{"formula": "tetragonal Y2AsN", "sg": "P4/mmm", "xc": "LDA", "remark": "doubtful: the cell and its end members may not have kept one structure", "ΔE_mix vs. Fm-3m YN and Fm-3m YAs [meV/atom]": 461.4}